DFT results

At the MACE-MPA-0 (machine-learned potential) level, LuSc5Se4P4 in P-1, #2 (remark: without LO-TO splitting) shows a highest Γ-point phonon frequency of 309 1/cm.
At the PET-OMat-S (machine-learned potential) level, the Ti-Zn-Al compound TiZnAl in P63/mmc, #194 (remark: without LO-TO splitting) shows a highest Γ-point phonon frequency of 344 1/cm.
At the SevenNet-l3i5 (machine-learned potential) level, V5Cu in P4/mmm (remark: without LO-TO splitting) shows a highest Γ-point phonon frequency of 221 1/cm.
According to PET-OMat-S (machine-learned potential), the Sc-Hf-Pd-Pt compound Sc2Hf2Pd9Pt3 in Cm, #8 (remark: without LO-TO splitting) has a highest Γ-point phonon frequency of 217 1/cm.